C (carbon) (space group No. 227), Au_C, charge -2, spin 1/2, about Cs symmetry, nucleus: Au with 7 C at 1.91 to 2.53 Å, part of the defect, 1.92 Å from the atom with the most spin by DD-PBE0 on HSE06 geometries (remark: transition-metal guests' couplings missed their lab check; the orbital term is left out, and may be large) => isotropic ¹⁹⁷Au hyperfine coupling a -40.2 MHz, axial ¹⁹⁷Au hyperfine coupling b (A∥ = a + 2b) 37.7 MHz
MgO (magnesium monoxide), Au_Mg, charge 0, spin 1/2, about D4h symmetry, nucleus: Au with 6 O at 2.19 to 2.37 Å, part of the defect and with the most spin by DD-PBE0 on HSE06 geometries (remark: transition-metal guests' couplings missed their lab check; the orbital term is left out, and may be large) => isotropic ¹⁹⁷Au hyperfine coupling a -211 MHz, axial ¹⁹⁷Au hyperfine coupling b (A∥ = a + 2b) -25.6 MHz
GaN (gallium mononitride), Au_Ga, charge +1, spin 3/2, about C3v symmetry, nucleus: Au with 4 N at 2.12 Å, part of the defect and with the most spin by r2SCAN on HSE06 geometries (remark: transition-metal guests' couplings missed their lab check; the orbital term is left out, and may be large) => isotropic ¹⁹⁷Au hyperfine coupling a -109 MHz, axial ¹⁹⁷Au hyperfine coupling b (A∥ = a + 2b) 0.43 MHz
Ge (germanium), Au_Ge, at the measured lattice, charge -2, spin 1/2, about Cs symmetry, nucleus: Au with 4 Ge at 2.42 to 2.45 Å, part of the defect, 2.45 Å from the atom with the most spin by HSE06 (remark: transition-metal guests' couplings missed their lab check; sensitive to the k-mesh; rough, as it's sensitive to the k-mesh; the orbital term is left out, and may be large) => isotropic ¹⁹⁷Au hyperfine coupling a -23.9 MHz, axial ¹⁹⁷Au hyperfine coupling b (A∥ = a + 2b) 14.9 MHz
α-aluminum(III) oxide, Au_Al, charge +1, spin 1/2, about C1 symmetry, nucleus: Au with 6 O at 1.97 to 2.16 Å, part of the defect and with the most spin by DD-PBE0 on HSE06 geometries (remark: transition-metal guests' couplings missed their lab check; the orbital term is left out, and may be large) => isotropic ¹⁹⁷Au hyperfine coupling a -116 MHz, axial ¹⁹⁷Au hyperfine coupling b (A∥ = a + 2b) 19.5 MHz